DFT results

Ru(0001), with a quarter layer of O in hcp hollows (2×2), surface Ru atom (bonded to O and 9 Ru, and to N of the adsorbate; 0.9 Å below the adsorbate-free surface's top heavy atom) beside intact adsorbed ZrCp(NMe2)3, coverage 0.99 per nm² by r²SCAN on r²SCAN+rVV10 geometries -> Ru Bader charge (ground state) 0.32 e, Bader atomic charge q(Ru) in the core-hole final state, hole charge counted 0.01 e